Relaxed structures from a DFT study of the reaction N-Zr(NEtMe)3* + N2H4 → N-Zr(NEtMe)2(NHNH2)* + HNEtMe (co-reactant's ligand exchange; following N-H* + Zr(NEtMe)4 → N-Zr(NEtMe)3* + HNEtMe; the grafted Zr is bonded to one NH and one NH2 of the surface) on β-Si3N4(0001) with 6.0 NH2 and 6.0 NH per nm²

They can include metastable forms, forms that only their symmetry keeps from distorting, and reference structures, such as a clean host or a free molecule. Many lattices were held, and may come from another functional. Learned potentials proposed many of the starting structures, and made any amorphous part.

A slab (9 C, 68 H, 72 N, 45 Si and 1 Zr atoms), relaxed in r2SCAN+rVV10 with the first 60 atoms held:
195
Lattice="13.1581 0 0 -6.5791 11.3953 0 0 0 25" pbc="T T F"
H 10.907 0.976 6
H 6.859 1.361 6
H 1.971 1.461 6
H 4.328 4.775 6
H 0.28 5.159 6
H 8.55 5.26 6
H -2.251 8.573 6
H 6.859 8.958 6
H 1.971 9.058 6
H 4.546 1.866 6.36
H -0.657 2.727 6.36
H 9.269 3.005 6.359
H -2.033 5.664 6.36
H 5.922 6.525 6.36
H 2.689 6.803 6.359
H 4.546 9.463 6.36
H -0.657 10.323 6.36
H -3.89 10.602 6.359
N 8.772 0 7.197
Si 10.487 0.212 7.197
Si 7.731 1.379 7.197
Si 1.52 2.207 7.197
N -0.203 2.392 7.197
N 4.609 2.426 7.197
N 8.752 2.779 7.197
N 2.193 3.798 7.197
Si 3.908 4.011 7.197
Si 1.152 5.177 7.197
Si 8.099 6.006 7.197
N -1.97 6.225 7.197
N 6.376 6.191 7.197
N 2.173 6.577 7.197
N -4.386 7.597 7.197
Si -2.672 7.809 7.197
Si 7.731 8.975 7.197
Si 1.52 9.804 7.197
N -0.203 9.989 7.197
N 4.609 10.023 7.197
N -4.406 10.375 7.197
N 4.386 0 8.649
N 10.985 1.02 8.649
N 1.97 1.372 8.649
N 6.783 1.406 8.649
Si 5.059 1.591 8.649
Si -1.152 2.42 8.649
Si 9.251 3.586 8.649
N -2.193 3.799 8.649
N 4.406 4.818 8.649
N 0.203 5.205 8.649
N 8.549 5.171 8.649
Si -1.52 5.389 8.649
Si 5.427 6.218 8.649
Si 2.672 7.384 8.649
N 4.386 7.597 8.649
N -2.173 8.617 8.649
N 1.97 8.969 8.649
N 6.782 9.003 8.649
Si 5.059 9.188 8.649
Si -1.152 10.017 8.649
Si -3.908 11.183 8.649
Si 10.496 0.192 10.092
Si 7.741 1.389 10.094
Si 1.505 2.207 10.1
N -0.219 2.397 10.095
N 4.609 2.409 10.088
N 8.759 2.794 10.094
N 2.191 3.798 10.128
Si 3.911 3.996 10.094
Si 1.16 5.19 10.101
Si 8.088 6.012 10.098
N -1.962 6.214 10.095
N 6.364 6.188 10.093
N 2.181 6.591 10.095
N -4.385 7.602 10.131
Si -2.664 7.8 10.103
Si 7.73 8.988 10.102
Si 1.511 9.803 10.099
N -0.215 9.981 10.099
N 4.619 10.003 10.116
N -4.401 10.388 10.095
N 2.193 11.393 10.117
N 10.965 1.027 11.532
N 6.791 1.429 11.539
Si 5.071 1.578 11.542
Si 9.249 3.611 11.545
N 4.41 4.797 11.544
Si 5.412 6.208 11.546
N 1.948 1.373 11.554
Si -1.169 2.409 11.553
N -2.191 3.807 11.65
N 0.218 5.228 11.558
N 8.534 5.183 11.552
Si -1.501 5.392 11.556
Si 2.682 7.394 11.555
N 4.39 7.592 11.645
N -2.159 8.594 11.563
N 1.973 8.972 11.554
N 6.789 9 11.557
Si 5.06 9.203 11.633
Si -1.147 9.995 11.569
Si -3.908 11.199 11.553
N -2.185 11.383 11.648
N -0.177 2.4 12.95
N 4.535 2.434 12.915
N 8.735 2.75 12.928
N 6.421 6.214 12.933
N -2.008 6.251 12.944
N -4.408 10.326 12.934
Si 10.488 0.176 12.961
Si 7.716 1.379 12.997
Si 1.524 2.204 13.016
Si 3.881 4.006 12.99
Si 1.144 5.168 13.021
Si 8.116 6.005 13.015
N 2.194 6.524 12.952
Si -2.675 7.821 13.025
Si 7.74 8.955 12.986
Si 1.578 9.825 13.002
N -0.131 9.997 12.959
N 4.607 10.042 13.034
N 8.771 0.029 13.121
N 2.178 3.796 13.16
N -4.38 7.588 13.168
H 4.096 1.801 13.587
H -0.496 3.098 13.625
H -2.403 5.612 13.633
H 2.992 6.404 13.586
H -3.66 10.294 13.628
H -0.46 10.705 13.62
H 9.412 2.849 13.676
H 5.992 6.772 13.666
N 6.685 1.326 14.374
N 2.107 1.395 14.425
H 5.968 2.039 14.418
N 4.329 4.892 14.392
N 0.143 5.085 14.429
N 8.654 5.176 14.44
H 2.134 8.025 14.371
N -2.254 8.729 14.429
N 10.976 0.798 14.508
H 11.914 1.185 14.545
N 2.197 9.041 14.453
N 6.817 9.012 14.478
H 1.736 0.478 14.634
H 8.225 4.281 14.639
H 5.309 5.06 14.561
H -0.5 5.852 14.58
H -1.281 8.961 14.574
H 6.966 9.946 14.906
H 10.349 1.353 15.074
H 7.265 8.376 15.131
H 3.851 4.627 15.243
H 7.115 1.173 15.274
H 2.094 1.97 15.259
H 0.653 4.871 15.278
H 8.674 5.751 15.272
H -2.711 8.457 15.289
H 1.644 9.301 15.266
Zr 4.589 9.75 15.314
H 1.876 11.342 15.632
H 6.451 6.89 15.755
N 4.593 7.807 16.231
H -4.178 10.36 16.154
H 2.926 6.508 16.258
H 0.076 1.456 16.482
H 5.298 5.824 16.519
C 5.659 6.862 16.508
N 6.189 10.753 16.476
C 2.071 11.224 16.702
H 2.629 8.147 16.845
N 3.31 10.503 16.84
H 11.576 1.034 16.942
C 3.358 7.333 16.864
C 12.616 0.704 17.006
H 9.387 1.874 16.97
H 7.101 8.948 17.042
H 1.217 10.64 17.117
H 7.638 1.696 17.216
C -4.561 10.488 17.173
C 7.146 10.014 17.289
H 2.11 0.152 17.43
C 8.609 1.211 17.368
H 6.136 7.022 17.489
H -3.909 9.925 17.851
H -0.26 0.753 18.069
C 3.656 10.291 18.228
C 3.475 6.837 18.308
H 4.504 9.609 18.304
H 8.763 1.139 18.446
H 4.052 5.913 18.389
H 6.853 10.067 18.355
H 2.475 6.632 18.702
H 2.815 9.848 18.793
H 3.942 11.215 18.755
H 3.942 7.585 18.951

A slab (9 C, 68 H, 72 N, 45 Si and 1 Zr atoms), relaxed in r2SCAN+rVV10 with the first 60 atoms held:
195
Lattice="13.1581 0 0 -6.5791 11.3953 0 0 0 25" pbc="T T F"
H 10.907 0.976 6
H 6.859 1.361 6
H 1.971 1.461 6
H 4.328 4.775 6
H 0.28 5.159 6
H 8.55 5.26 6
H -2.251 8.573 6
H 6.859 8.958 6
H 1.971 9.058 6
H 4.546 1.866 6.36
H -0.657 2.727 6.36
H 9.269 3.005 6.359
H -2.033 5.664 6.36
H 5.922 6.525 6.36
H 2.689 6.803 6.359
H 4.546 9.463 6.36
H -0.657 10.323 6.36
H -3.89 10.602 6.359
N 8.772 0 7.197
Si 10.487 0.212 7.197
Si 7.731 1.379 7.197
Si 1.52 2.207 7.197
N -0.203 2.392 7.197
N 4.609 2.426 7.197
N 8.752 2.779 7.197
N 2.193 3.798 7.197
Si 3.908 4.011 7.197
Si 1.152 5.177 7.197
Si 8.099 6.006 7.197
N -1.97 6.225 7.197
N 6.376 6.191 7.197
N 2.173 6.577 7.197
N -4.386 7.597 7.197
Si -2.672 7.809 7.197
Si 7.731 8.975 7.197
Si 1.52 9.804 7.197
N -0.203 9.989 7.197
N 4.609 10.023 7.197
N -4.406 10.375 7.197
N 4.386 0 8.649
N 10.985 1.02 8.649
N 1.97 1.372 8.649
N 6.783 1.406 8.649
Si 5.059 1.591 8.649
Si -1.152 2.42 8.649
Si 9.251 3.586 8.649
N -2.193 3.799 8.649
N 4.406 4.818 8.649
N 0.203 5.205 8.649
N 8.549 5.171 8.649
Si -1.52 5.389 8.649
Si 5.427 6.218 8.649
Si 2.672 7.384 8.649
N 4.386 7.597 8.649
N -2.173 8.617 8.649
N 1.97 8.969 8.649
N 6.782 9.003 8.649
Si 5.059 9.188 8.649
Si -1.152 10.017 8.649
Si -3.908 11.183 8.649
Si 10.497 0.193 10.097
Si 7.743 1.389 10.094
Si 1.503 2.207 10.099
N -0.221 2.395 10.098
N 4.61 2.41 10.086
N 8.76 2.796 10.095
N 2.191 3.797 10.127
Si 3.911 3.997 10.094
Si 1.159 5.189 10.101
Si 8.087 6.012 10.099
N -1.962 6.212 10.096
N 6.364 6.189 10.093
N 2.181 6.589 10.093
N -4.386 7.602 10.134
Si -2.664 7.8 10.104
Si 7.728 8.988 10.103
Si 1.511 9.803 10.097
N -0.215 9.98 10.098
N 4.619 10.004 10.117
N -4.4 10.386 10.091
N 2.193 11.394 10.118
N 10.966 1.022 11.542
N 1.951 1.37 11.546
N 6.794 1.43 11.54
Si 5.075 1.578 11.538
Si 9.252 3.613 11.547
N 4.411 4.798 11.543
Si 5.411 6.21 11.546
N 1.968 8.968 11.55
Si -3.901 11.198 11.544
Si -1.166 2.403 11.561
N 0.218 5.227 11.559
N 8.534 5.185 11.555
Si -1.5 5.391 11.559
Si 2.681 7.392 11.552
N 4.389 7.594 11.642
N -2.161 8.594 11.564
N 6.788 9.006 11.559
Si 5.056 9.206 11.637
Si -1.148 9.994 11.567
N -2.18 11.384 11.639
N -2.187 3.804 11.655
N 4.541 2.431 12.91
N 8.741 2.748 12.928
N 6.419 6.223 12.933
N -2.015 6.253 12.944
N 2.201 6.514 12.947
N -4.391 10.323 12.924
Si 10.486 0.169 12.975
Si 7.719 1.38 12.997
Si 1.535 2.195 13.012
N -0.17 2.383 12.958
Si 3.886 4.001 12.988
Si 1.147 5.162 13.021
Si 8.112 6.009 13.019
Si -2.68 7.824 13.028
Si 7.739 8.967 12.985
Si 1.573 9.823 12.996
N -0.134 9.998 12.957
N 4.603 10.036 13.043
N 8.766 0.025 13.116
N 2.182 3.79 13.16
N 8.769 7.595 13.184
H 4.096 1.799 13.58
H -0.489 3.079 13.635
H -2.408 5.614 13.635
H 3.001 6.392 13.578
H -3.637 10.279 13.612
H -0.462 10.705 13.621
H 9.426 2.841 13.669
H 5.988 6.776 13.67
H 2.117 7.996 14.315
N 6.695 1.341 14.383
N 2.162 1.381 14.4
H 5.976 2.054 14.413
N 4.343 4.878 14.389
N 0.144 5.082 14.426
N 8.651 5.175 14.439
N -2.256 8.733 14.431
N 2.189 9.009 14.426
N 10.922 0.787 14.543
H 5.326 5.052 14.539
N 6.815 9.093 14.481
H 1.825 0.448 14.594
H 11.867 1.141 14.646
H 8.229 4.274 14.623
H -0.5 5.847 14.578
H -1.283 8.964 14.576
H 6.901 10.069 14.794
H 10.278 1.358 15.074
H 2.132 1.941 15.242
H 3.886 4.595 15.245
H 7.336 8.574 15.183
H 7.142 1.226 15.281
H 0.643 4.852 15.277
H 8.647 5.745 15.276
H -2.71 8.455 15.291
H 1.654 9.251 15.255
Zr 4.528 9.686 15.338
H 1.865 11.319 15.596
H 6.55 6.988 15.744
H 0.043 2.058 16.002
H 3.015 6.338 16.158
N 4.611 7.727 16.176
H 5.471 5.802 16.445
C 5.741 6.867 16.469
N 6.017 10.727 16.584
C 2.002 11.165 16.671
C 3.396 7.171 16.783
H 2.626 7.945 16.769
N 3.147 10.311 16.848
H 0.453 9.64 16.915
H -5.016 10.543 16.94
H 11.252 0.868 17.029
C 0.059 1.739 17.049
H 7.218 9.035 17.034
H -0.15 11.302 17.016
H 8.769 0.779 17.107
C 7.164 10.11 17.229
C 12.268 0.564 17.29
H 1.091 1.477 17.305
C 0.69 10.648 17.276
H 6.17 7.044 17.469
H -0.23 2.595 17.669
C 3.531 6.66 18.219
H 4.143 5.757 18.289
C 3.433 10.108 18.254
H 7.1 10.208 18.326
H 12.254 0.374 18.378
H 4.429 9.676 18.378
H 0.747 10.596 18.366
H 2.539 6.413 18.611
H 2.716 9.428 18.742
H 3.404 11.057 18.819
H 3.971 7.417 18.871

A slab (9 C, 68 H, 72 N, 45 Si and 1 Zr atoms), relaxed in r2SCAN+rVV10 with the first 60 atoms held:
195
Lattice="13.1581 0 0 -6.5791 11.3953 0 0 0 25" pbc="T T F"
H 10.907 0.976 6
H 6.859 1.361 6
H 1.971 1.461 6
H 4.328 4.775 6
H 0.28 5.159 6
H 8.55 5.26 6
H -2.251 8.573 6
H 6.859 8.958 6
H 1.971 9.058 6
H 4.546 1.866 6.36
H -0.657 2.727 6.36
H 9.269 3.005 6.359
H -2.033 5.664 6.36
H 5.922 6.525 6.36
H 2.689 6.803 6.359
H 4.546 9.463 6.36
H -0.657 10.323 6.36
H -3.89 10.602 6.359
N 8.772 0 7.197
Si 10.487 0.212 7.197
Si 7.731 1.379 7.197
Si 1.52 2.207 7.197
N -0.203 2.392 7.197
N 4.609 2.426 7.197
N 8.752 2.779 7.197
N 2.193 3.798 7.197
Si 3.908 4.011 7.197
Si 1.152 5.177 7.197
Si 8.099 6.006 7.197
N -1.97 6.225 7.197
N 6.376 6.191 7.197
N 2.173 6.577 7.197
N -4.386 7.597 7.197
Si -2.672 7.809 7.197
Si 7.731 8.975 7.197
Si 1.52 9.804 7.197
N -0.203 9.989 7.197
N 4.609 10.023 7.197
N -4.406 10.375 7.197
N 4.386 0 8.649
N 10.985 1.02 8.649
N 1.97 1.372 8.649
N 6.783 1.406 8.649
Si 5.059 1.591 8.649
Si -1.152 2.42 8.649
Si 9.251 3.586 8.649
N -2.193 3.799 8.649
N 4.406 4.818 8.649
N 0.203 5.205 8.649
N 8.549 5.171 8.649
Si -1.52 5.389 8.649
Si 5.427 6.218 8.649
Si 2.672 7.384 8.649
N 4.386 7.597 8.649
N -2.173 8.617 8.649
N 1.97 8.969 8.649
N 6.782 9.003 8.649
Si 5.059 9.188 8.649
Si -1.152 10.017 8.649
Si -3.908 11.183 8.649
Si 10.496 0.193 10.096
Si 7.743 1.389 10.093
Si 1.504 2.207 10.098
N -0.22 2.395 10.098
N 4.61 2.41 10.086
N 8.76 2.796 10.094
N 2.191 3.798 10.127
Si 3.911 3.997 10.094
Si 1.159 5.189 10.101
Si 8.087 6.012 10.099
N -1.963 6.212 10.096
N 6.364 6.189 10.093
N 2.181 6.588 10.093
N -4.386 7.602 10.134
Si -2.664 7.8 10.104
Si 7.728 8.988 10.103
Si 1.511 9.803 10.098
N -0.215 9.979 10.098
N 4.619 10.004 10.117
N -4.399 10.386 10.091
N 2.193 11.393 10.118
N 10.965 1.024 11.54
N 1.952 1.37 11.545
N 6.793 1.429 11.537
Si 5.075 1.578 11.537
Si 9.252 3.612 11.547
N 4.411 4.799 11.543
Si 5.411 6.21 11.546
Si -3.901 11.198 11.545
Si -1.166 2.404 11.56
N 0.218 5.227 11.559
N 8.533 5.184 11.556
Si -1.501 5.392 11.559
Si 2.682 7.392 11.551
N 4.39 7.594 11.642
N -2.161 8.593 11.565
N 1.969 8.968 11.551
N 6.787 9.007 11.559
Si 5.055 9.207 11.638
Si -1.147 9.993 11.568
N -2.18 11.383 11.64
N -2.188 3.804 11.656
N 4.541 2.433 12.908
N 8.739 2.746 12.928
N 6.418 6.222 12.934
N -2.017 6.253 12.944
N 2.204 6.512 12.946
N -4.391 10.323 12.923
Si 10.483 0.173 12.972
Si 7.716 1.378 12.996
Si 1.536 2.195 13.011
N -0.169 2.383 12.957
Si 3.886 4.002 12.988
Si 1.147 5.161 13.02
Si 8.111 6.008 13.02
Si -2.682 7.824 13.028
Si 7.738 8.967 12.985
Si 1.574 9.821 12.998
N -0.134 9.997 12.96
N 4.597 10.038 13.042
N 8.765 0.024 13.121
N 2.181 3.79 13.159
N 8.767 7.594 13.185
H 4.099 1.8 13.579
H -0.488 3.081 13.633
H -2.409 5.613 13.634
H 3.006 6.384 13.573
H -3.639 10.28 13.613
H -0.46 10.708 13.619
H 9.424 2.837 13.669
H 5.988 6.778 13.669
H 2.149 7.99 14.293
N 6.685 1.337 14.373
N 2.165 1.38 14.398
H 5.973 2.056 14.407
N 4.339 4.88 14.39
N 0.144 5.083 14.425
N 8.649 5.172 14.44
N -2.259 8.733 14.431
N 2.191 9.003 14.43
N 10.926 0.795 14.536
H 5.321 5.055 14.546
N 6.811 9.094 14.478
H 1.822 0.451 14.597
H 11.867 1.159 14.637
H 8.226 4.271 14.623
H -0.5 5.848 14.576
H -1.285 8.965 14.574
H 6.902 10.069 14.795
H 10.276 1.345 15.08
H 2.139 1.943 15.238
H 3.875 4.604 15.244
H 7.325 8.569 15.179
H 1.617 9.205 15.244
H 7.127 1.214 15.271
H 0.641 4.854 15.277
H 8.645 5.74 15.278
H -2.711 8.453 15.291
Zr 4.524 9.715 15.338
H 1.687 11.178 15.639
H 6.534 6.998 15.743
H 0.054 2.072 15.986
H 2.994 6.382 16.171
N 4.603 7.754 16.186
H 5.451 5.822 16.451
C 5.729 6.885 16.472
N 6.033 10.739 16.581
C 1.892 11.054 16.706
C 3.388 7.206 16.799
H 2.623 7.987 16.796
N 3.159 10.382 16.841
H 9.067 1.755 16.937
H 11.282 0.881 17.045
C 0.088 1.753 17.032
H 7.225 9.034 17.019
H -5.006 10.54 16.953
H 1.065 10.431 17.117
C 7.171 10.106 17.228
C 12.302 0.578 17.29
H 7.356 1.442 17.296
H 1.124 1.496 17.274
C 8.37 1.035 17.382
H 6.165 7.059 17.47
H -0.196 2.607 17.656
C 3.528 6.68 18.229
C 3.447 10.091 18.23
H 4.123 5.765 18.283
H 4.378 9.527 18.312
H 7.097 10.189 18.326
H 12.306 0.389 18.378
H 8.596 0.976 18.448
H 2.536 6.449 18.629
H 2.642 9.488 18.691
H 3.988 7.421 18.886
H 3.562 10.991 18.852

A slab (9 C, 68 H, 72 N, 45 Si and 1 Zr atoms), relaxed in r2SCAN+rVV10 with the first 60 atoms held:
195
Lattice="13.1581 0 0 -6.5791 11.3953 0 0 0 25" pbc="T T F"
H 10.907 0.976 6
H 6.859 1.361 6
H 1.971 1.461 6
H 4.328 4.775 6
H 0.28 5.159 6
H 8.55 5.26 6
H -2.251 8.573 6
H 6.859 8.958 6
H 1.971 9.058 6
H 4.546 1.866 6.36
H -0.657 2.727 6.36
H 9.268 3.005 6.359
H -2.033 5.664 6.36
H 5.922 6.525 6.36
H 2.69 6.803 6.359
H 4.546 9.463 6.36
H -0.657 10.323 6.36
H -3.89 10.602 6.359
N 8.772 0 7.197
Si 10.487 0.212 7.197
Si 7.731 1.378 7.197
Si 1.52 2.207 7.197
N -0.203 2.392 7.197
N 4.609 2.426 7.197
N 8.752 2.779 7.197
N 2.193 3.798 7.197
Si 3.908 4.011 7.197
Si 1.152 5.177 7.197
Si 8.099 6.006 7.197
N -1.97 6.225 7.197
N 6.376 6.19 7.197
N 2.173 6.577 7.197
N -4.386 7.597 7.197
Si -2.672 7.809 7.197
Si 7.731 8.975 7.197
Si 1.52 9.804 7.197
N -0.203 9.989 7.197
N 4.609 10.023 7.197
N -4.406 10.375 7.197
N 4.386 0 8.649
N 10.985 1.02 8.649
N 1.97 1.372 8.649
N 6.782 1.406 8.649
Si 5.059 1.591 8.649
Si -1.152 2.42 8.649
Si 9.251 3.586 8.649
N -2.193 3.798 8.649
N 4.406 4.818 8.649
N 0.203 5.205 8.649
N 8.549 5.171 8.649
Si -1.52 5.39 8.649
Si 5.427 6.218 8.649
Si 2.672 7.384 8.649
N 4.386 7.597 8.649
N -2.173 8.617 8.649
N 1.97 8.969 8.649
N 6.782 9.003 8.649
Si 5.059 9.188 8.649
Si -1.152 10.017 8.649
Si -3.908 11.183 8.649
Si 10.492 0.197 10.099
Si 7.741 1.387 10.1
Si 1.508 2.212 10.094
N -0.218 2.387 10.091
N 4.612 2.413 10.096
N 8.757 2.794 10.095
N 2.191 3.801 10.129
Si 3.911 4.003 10.099
Si 1.157 5.194 10.107
Si 8.085 6.01 10.101
N -1.961 6.21 10.097
N 6.361 6.194 10.093
N 2.181 6.594 10.098
N -4.386 7.6 10.13
Si -2.665 7.795 10.102
Si 7.737 8.989 10.105
Si 1.507 9.803 10.102
N -0.217 9.986 10.093
N 4.619 10.009 10.096
N -4.401 10.393 10.099
N 2.193 11.393 10.125
N 10.98 1.003 11.549
N 1.97 1.386 11.549
Si 5.077 1.575 11.544
Si -1.171 2.403 11.545
N 4.404 4.812 11.544
N 6.796 1.404 11.552
Si 9.244 3.609 11.554
N 0.219 5.217 11.561
N 8.536 5.184 11.555
Si -1.498 5.387 11.563
Si 5.416 6.212 11.555
Si 2.663 7.4 11.565
N -2.17 8.598 11.555
N 1.952 8.976 11.558
N 6.798 9.025 11.561
Si 5.076 9.188 11.561
Si -1.162 9.998 11.552
Si -3.911 11.199 11.56
N -2.191 11.386 11.642
N -2.193 3.798 11.651
N 4.385 7.6 11.655
N -0.158 2.394 12.918
N 4.57 2.453 12.912
N 8.739 2.739 12.936
N 6.428 6.224 12.932
N -2.01 6.254 12.946
N -0.157 10.011 12.935
N 4.568 10.059 12.94
Si 10.477 0.234 13.02
Si 7.729 1.365 13.01
Si 1.536 2.243 12.981
Si 3.923 4.03 13.012
Si 8.122 6.021 13.017
N 2.157 6.537 12.952
Si -2.675 7.827 13.022
Si 7.723 8.976 13.03
Si 1.538 9.804 13.024
N -4.417 10.355 12.959
Si 1.127 5.172 13.051
N 8.767 0 13.176
N 2.214 3.815 13.171
N -4.382 7.613 13.181
H 9.504 2.679 13.612
H -0.52 3.059 13.603
H -2.436 5.624 13.628
H 2.908 6.499 13.642
H 6.08 6.891 13.622
H 4.16 9.427 13.63
H -3.663 10.301 13.646
H -0.544 10.625 13.648
H 4.73 1.932 13.766
N 10.866 1.148 14.421
N 4.391 4.87 14.423
N 8.693 5.196 14.425
N -2.238 8.737 14.429
N 6.724 8.895 14.435
N 2.093 8.983 14.435
N 6.744 1.357 14.451
N 0.244 4.978 14.494
H 5.365 5.106 14.548
N 1.839 1.575 14.575
H 8.398 4.24 14.57
H -0.538 5.609 14.626
H 1.781 8.036 14.599
H -1.245 8.858 14.589
H 6.057 9.64 14.587
H 1.393 0.669 14.702
H 11.806 1.401 14.699
H 2.826 1.444 14.778
H 6.411 2.264 14.757
H 7.206 0.903 15.231
H 10.3 0.933 15.23
H 3.952 4.502 15.266
H 8.657 5.734 15.28
H -2.682 8.381 15.267
H 7.21 8.653 15.289
H 2.106 9.526 15.288
Zr 0.998 3.714 16.029
H 3.23 6.392 16.173
H 0.011 6.869 16.22
H -2.277 5.982 16.381
H 11.093 3.439 16.512
N -0.335 2.253 16.738
H 4.491 2.307 16.73
H 0.941 0.6 16.752
H 12.39 0.2 16.871
N 2.916 3.736 16.934
H 2.872 1.618 16.968
H 10.791 1.804 17.119
C 0 0.921 17.213
C 3.521 2.455 17.246
C 11.49 2.656 17.164
C -0.316 6.457 17.182
H 4.766 4.675 17.251
C 3.265 6.21 17.251
C -1.845 6.489 17.251
H -2.217 7.52 17.277
N 0.237 5.128 17.355
C 3.707 4.789 17.559
H 2.279 6.419 17.665
H 3.981 6.917 17.681
H 0.087 7.131 17.959
H -2.211 5.983 18.149
H -1.698 3.038 18.195
H 3.722 2.355 18.325
C 0.148 0.798 18.73
H 3.714 4.64 18.654
C 0.338 4.793 18.764
H 0.649 3.752 18.895
H -6.215 11.159 19.013
H 0.967 1.428 19.088
H 12.394 1.102 19.249
H -0.615 4.918 19.301
H 1.081 5.426 19.28

A slab (9 C, 68 H, 72 N, 45 Si and 1 Zr atoms), relaxed in r2SCAN+rVV10 with the first 60 atoms held:
195
Lattice="13.1581 0 0 -6.5791 11.3953 0 0 0 27.5" pbc="T T F"
H 10.907 0.976 6
H 6.859 1.361 6
H 1.971 1.461 6
H 4.328 4.775 6
H 0.28 5.159 6
H 8.55 5.26 6
H -2.251 8.573 6
H 6.859 8.958 6
H 1.971 9.058 6
H 4.546 1.866 6.36
H -0.657 2.727 6.36
H 9.268 3.005 6.359
H -2.033 5.664 6.36
H 5.922 6.525 6.36
H 2.69 6.803 6.359
H 4.546 9.463 6.36
H -0.657 10.323 6.36
H -3.89 10.602 6.359
N 8.772 0 7.197
Si 10.487 0.212 7.197
Si 7.731 1.378 7.197
Si 1.52 2.207 7.197
N -0.203 2.392 7.197
N 4.609 2.426 7.197
N 8.752 2.779 7.197
N 2.193 3.798 7.197
Si 3.908 4.011 7.197
Si 1.152 5.177 7.197
Si 8.099 6.006 7.197
N -1.97 6.225 7.197
N 6.376 6.19 7.197
N 2.173 6.577 7.197
N -4.386 7.597 7.197
Si -2.672 7.809 7.197
Si 7.731 8.975 7.197
Si 1.52 9.804 7.197
N -0.203 9.989 7.197
N 4.609 10.023 7.197
N -4.406 10.375 7.197
N 4.386 0 8.649
N 10.985 1.02 8.649
N 1.97 1.372 8.649
N 6.782 1.406 8.649
Si 5.059 1.591 8.649
Si -1.152 2.42 8.649
Si 9.251 3.586 8.649
N -2.193 3.798 8.649
N 4.406 4.818 8.649
N 0.203 5.205 8.649
N 8.549 5.171 8.649
Si -1.52 5.39 8.649
Si 5.427 6.218 8.649
Si 2.672 7.384 8.649
N 4.386 7.597 8.649
N -2.173 8.617 8.649
N 1.97 8.969 8.649
N 6.782 9.003 8.649
Si 5.059 9.188 8.649
Si -1.152 10.017 8.649
Si -3.908 11.183 8.649
Si 10.492 0.197 10.099
Si 7.741 1.388 10.099
Si 1.508 2.212 10.094
N -0.218 2.388 10.091
N 4.612 2.413 10.096
N 8.757 2.794 10.096
N 2.191 3.801 10.128
Si 3.911 4.003 10.098
Si 1.157 5.194 10.107
Si 8.085 6.01 10.1
N -1.962 6.21 10.097
N 6.361 6.195 10.093
N 2.181 6.594 10.098
N -4.386 7.6 10.129
Si -2.665 7.795 10.102
Si 7.737 8.989 10.105
Si 1.508 9.804 10.102
N -0.217 9.986 10.093
N 4.619 10.009 10.096
N -4.401 10.393 10.099
N 2.194 11.393 10.125
N 10.981 1.004 11.55
N 1.971 1.386 11.548
Si 5.077 1.574 11.543
Si -1.17 2.403 11.545
N 4.406 4.812 11.543
N 6.797 1.404 11.552
Si 9.245 3.609 11.555
N 0.219 5.218 11.561
N 8.536 5.184 11.555
Si -1.498 5.387 11.563
Si 5.416 6.213 11.553
Si 2.663 7.401 11.564
N -2.169 8.598 11.555
N 1.952 8.977 11.558
N 6.797 9.025 11.561
Si 5.076 9.188 11.561
Si -1.161 9.998 11.552
Si -3.91 11.199 11.56
N -2.19 11.385 11.642
N -2.193 3.798 11.652
N 4.384 7.601 11.654
N -0.156 2.396 12.918
N 4.571 2.453 12.911
N 8.738 2.74 12.938
N 6.427 6.226 12.931
N -2.01 6.253 12.947
N -0.157 10.011 12.935
N 4.567 10.059 12.94
Si 10.478 0.235 13.021
Si 7.729 1.366 13.011
Si 1.538 2.245 12.979
Si 3.926 4.031 13.01
Si 1.129 5.171 13.05
Si 8.12 6.022 13.016
N 2.157 6.538 12.952
Si -2.675 7.827 13.022
Si 7.724 8.977 13.029
Si 1.538 9.804 13.024
N -4.417 10.356 12.959
N 8.768 0.001 13.176
N 2.217 3.816 13.162
N -4.382 7.613 13.178
H 9.501 2.683 13.616
H -0.516 3.064 13.6
H -2.438 5.623 13.628
H 2.907 6.502 13.643
H 6.079 6.893 13.621
H 4.159 9.426 13.63
H -3.663 10.301 13.646
H -0.543 10.627 13.647
H 4.735 1.933 13.764
N 10.87 1.148 14.421
N 4.393 4.868 14.423
N 8.686 5.198 14.427
N -2.238 8.737 14.429
N 6.725 8.895 14.436
N 2.093 8.984 14.436
N 6.743 1.357 14.452
N 0.248 4.972 14.494
H 5.366 5.106 14.548
N 1.846 1.581 14.575
H 8.383 4.245 14.577
H -0.538 5.6 14.625
H 1.777 8.039 14.603
H -1.246 8.86 14.588
H 6.058 9.64 14.586
H 1.4 0.675 14.703
H 11.812 1.402 14.691
H 2.834 1.451 14.775
H 6.411 2.264 14.762
H 7.203 0.899 15.231
H 10.314 0.93 15.235
H 3.954 4.5 15.267
H 8.647 5.742 15.279
H -2.681 8.379 15.267
H 7.213 8.659 15.29
H 2.11 9.529 15.287
Zr 0.999 3.709 16.034
H 3.218 6.404 16.149
H -0.038 6.854 16.225
H -2.306 5.917 16.356
H 11.097 3.405 16.535
H 0.964 0.584 16.736
N -0.319 2.232 16.744
H 12.414 0.174 16.829
H 4.486 2.323 16.784
N 2.911 3.758 16.942
H 2.862 1.641 17.001
H 10.813 1.765 17.137
C 0.017 0.892 17.193
C 11.505 2.622 17.18
C 3.243 6.236 17.229
C -1.896 6.427 17.234
C -0.366 6.43 17.181
C 3.508 2.48 17.282
H 4.756 4.711 17.259
H -2.292 7.448 17.263
N 0.215 5.113 17.355
C 3.694 4.822 17.559
H 2.251 6.44 17.631
H 3.948 6.954 17.658
H 0.014 7.109 17.966
H -2.259 5.906 18.124
H -1.679 2.999 18.213
H 3.689 2.392 18.366
C 0.145 0.737 18.709
H 3.694 4.687 18.655
C 0.322 4.779 18.763
H 0.643 3.741 18.894
H -6.214 11.094 18.973
H 0.954 1.366 19.093
H 12.381 1.023 19.22
H -0.631 4.895 19.302
H 1.06 5.42 19.277
